Computed values

Formula & Symmetry & Case & Functional & Calculated min. direct gap [eV] \\
\hline
rhombohedral B$_{6}$N$_{5}$P & R3, no. 146 & -3.6% biaxial strain in the (0001) plane, other dimensions held & GLLB-SC & 5.078 \\